MoWSe₂Te₂ in P3m1, ε_[11-20] = +0.75%, uniaxial by RPBE → hole effective mass mh* harmonically averaged over directions 1.102 m0
GaHg₂AgS₄ in Pmn2₁ by DFT-PBEsol → hole effective mass mh* harmonically averaged over directions 0.173 m0
W₂ZnCdO₈ in P2 by PBEsol+U (remark: doubtful) → hole effective mass mh* harmonically averaged over directions 1.196 m0
InGa6AlN8 in Cm, -1.5% uniaxial strain along [100] by PBEsol+D3(BJ) → hole effective mass mh* harmonically averaged over directions 0.550 m0